compound  case  method  remark  ground-state q_Bader(C) [e]  C Bader charge (core-hole state, incl. hole charge) [e]  change in adsorbate Bader electron population from the ground state to the core-hole state (overestimates electron transfer)  range of initial-state C 1s core-level shifts among like atoms (max − min) [eV]
hydroxylated monoclinic HfO2(-111), with 2.3 terminal OH and 2.3 bridging OH per nm²  C atom (in C8H10O2Ru; bonded to 2 H, C and Ru; one of 2 alike) of the adsorbed product of the step Ru(dmbd)(CO)3 → Ru(dmbd)(CO)2* + CO (dmbd = 2,3-dimethylbutadiene), coverage 0.76 per nm²  r2SCAN on r2SCAN+rVV10 geometries  the product may have lower forms  -0.22  -1.21  0.11  0.22